First-principles data

compound	space group	case	theory	density of states within about 0.2 eV of the Fermi level [states/eV per atom]
Sc<sub>3</sub>PtZn<sub>3</sub>Si<sub>2</sub>	P-62m, No. 189	(10-10) slab, 16.9 Å thin film	HSE06	0.263